Task: estimate the MACE-MPA-0 (machine-learned potential) result for the (001) facet of Sb5Se8 (F-43m, No. 216) (11.7 Å film).
Answer: surface energy σ 0.08 J/m2

Task: estimate the r²SCAN+SOC result for a neutral In-on-Ru antisite (next to 6 Ru and 8 Ta) in Ta2Ru3In (P4/mmm) (24-atom cell, from the pure elements).
Answer: E_f 2.61 eV

Q: What does r2SCAN meta-GGA give for a neutral Ru-on-Rh antisite defect in RuRh2Ga3 (P4/mmm, No. 123) (24-atom cell)?
A: The electronic density of states near the Fermi level (within about 0.4 eV) is 0.343 states/eV per atom.

Task: estimate the HSE06+D3(BJ) result for IOF3 (P212121, No. 19).
Answer: calculated max. energy gap near EF 5.004 eV and calculated HOMO-LUMO gap 5.004 eV

Q: What does HISS give for AgInGa2 (P4/mmm, No. 123)?
A: The electronic density of states near the Fermi level (within about 0.4 eV) is 0.313 states/eV per atom.

Q: What does r2SCAN meta-GGA give for Ti5N (C2/c, No. 15)?
A: The theoretical density is 4.662 g/cm³, the avg. NN distance rNN is 2.063 Å, the a is 9.952 Å, the b is 5.126 Å, the c is 7.581 Å and the conventional unit-cell parameter β is 111.0 deg.

Q: What does r2SCAN meta-GGA give for Sr2Sc2O5 (C2/m, No. 12)?
A: The cell volume per atom is 14.7 Å3/atom.

Task: estimate the DFT (PBEsol) result for the (100) facet of Fe3Ir8 (C2/m, No. 12) (12.2 Å film).
Answer: surface energy σ 3.40 J/m2

Task: estimate the sX-LDA result for RbSb (P212121, No. 19).
Answer: calculated Eg (direct) 0.709 eV
Experimentally, it has a band gap of 0.88 eV.

Task: estimate the r2SCAN meta-GGA result for the (11-20) facet of LaIrSbO6 (P312, No. 149) (7.9 Å film).
Answer: electronic density of states near the Fermi level (within about 0.2 eV) 0.196 states/eV per atom, near-EF spin polarization -97.47 % and highest spin magnetic moment among all atomic sites 0.580 Bohr magnetons

Task: estimate the HSE06 hybrid DFT result for In2GaP2As (P-3m1, No. 164).
Answer: calculated band gap 0.00 eV

Q: What does BEEF-vdW give for a Sr-for-La substitution in LaRhP (I41md, No. 109) (1 in 10)?
A: The electronic density of states near the Fermi level (within about 0.4 eV) is 0.587 states/eV per atom.

Task: estimate the PBEsol+DMFT result for a Pb-for-Sn substitution in Mn3SnGe2 (P6/mmm, No. 191) (1 in 6).
Answer: largest long-lived d-shell local moment in the paramagnetic state 2.102 Bohr magnetons and max. instantaneous d moment 2.707 Bohr magnetons

Task: estimate the r2SCAN meta-GGA result for the (100) surface of VMo (Pmmn) (9.2 Å film).
Answer: electronic density of states near the Fermi level (within about 0.2 eV) 0.988 states/eV per atom

Q: What does r2SCAN meta-GGA give for TeSO4 (Ima2)?
A: The cell volume per atom is 14.9 Å3/atom.

Task: estimate the HSE06 hybrid DFT result for Au8ZnAl2 (P-1, No. 2).
Answer: calculated band gap 0.00 eV

Task: estimate the PBEsol+DMFT result for CrPdAu2 (P4/mmm, No. 123).
Answer: largest long-lived d-shell local moment in the paramagnetic state 4.372 Bohr magnetons and max. instantaneous d moment 4.451 Bohr magnetons

Q: What does HSE06 hybrid DFT give for NbRu5Si4 (P4/mmm, No. 123) (remark: doubtful: it includes the strain energy of another functional's geometry)?
A: The E_form is -0.78 eV/atom.

Q: What does r2SCAN meta-GGA give for BaCeN2 (P63/mmc, No. 194)?
A: The cell volume per atom is 18.4 Å3/atom.

Q: What does HSEsol give for the (010) facet of PdAu6In2 (C2/m, No. 12) (8.2 Å film)?
A: The calculated band gap is 0.00 eV.

Q: What does DFT (PBEsol) give for TaRh (P2/m, No. 10) (remark: without LO-TO splitting)?
A: The highest phonon wavenumber at q = 0 (without LO–TO splitting) is 199 1/cm.

Q: What does r2SCAN meta-GGA give for LaZnSi (I-4m2)?
A: The E_form is -0.69 eV/atom.

Q: What does PET-MAD-S 1.6 (machine-learned potential) give for a neutral Ti vacancy in TiWP2 (P-3m1, No. 164) (36-atom cell, from the pure elements)?
A: The E_f is 3.09 eV.

Task: estimate the PET-MAD-S 1.6 (machine-learned potential) result for the (10-10) facet of delafossite AgAlO2 (R-3m, No. 166) (6.7 Å film).
Answer: surface energy σ 2.64 J/m2